Calculations on Ga2SeS [R3m] with rev-vdW-DF2 yield a formation energy of -0.6 eV per atom.
With PBEsol, we obtain for SiC: 4H-SiC with 3 H added and 1 Si removed, in charge state +1, structure 4d635a an energy from the start of -2.53 eV.
Calculations on the calcium contact to the (110) face of germanium through a spacer of BeTe 2 planes thick with LDA yield an electron barrier of 0.471 eV, a work of separation of 1.45 J/m² and a pinning slope S of 0.13.
Calculations on TiBH [R-3m] with r2SCAN yield a formation energy of -0.8 eV per atom.
With r2SCAN, we obtain for monoclinic Tb2ErNi2 [C2/m] (remark: 4f moments left out) a net magnetic moment of 0.1 μB per atom.
With r2SCAN, we obtain for orthorhombic Sr<sub>3</sub>AlP<sub>3</sub> [Pnma, #62] a computed least direct gap of 1.09 eV.
Calculations on rhombohedral MgTiF<sub>6</sub> [R-3, #148] with HSE06 yield a computed band gap of 7.0 eV.
With r²SCAN, against HSE06's band edges, we obtain for an interstitial hydrogen atom (H<sub>i</sub>) in monoclinic BaMg<sub>2</sub>Al<sub>2</sub>N<sub>4</sub> [Cm, #8] a defect's deepest level, from the nearer band edge of 0.69 eV, a defect's donor level, below the conduction-band bottom of 0.69 eV and a defect's acceptor level, above the valence-band top of 2.64 eV.
Calculations on orthorhombic Zn<sub>3</sub>AsI<sub>3</sub> [Cmc2<sub>1</sub>, #36] with r2SCAN yield a volume of 31 Å³ per atom.
With PBEsol, we obtain for SiO2: α-quartz with 1 N and 1 O added, in charge state −2, structure 654e98 an energy from the start of -0.54 eV.
With r2SCAN, we obtain for Y4Ge3SiO14 [R-3m] a binding energy of a hydrogen-like donor of 23.73 meV, an orbital radius of a hydrogen-like donor of 17.9 Å and a static permittivity that screens a point charge of 16.8.
Calculations on an orthorhombic YCu<sub>2</sub>(121) slab [Imma, #74] with r²SCAN+rVV10 yield a work function of 3.5 eV.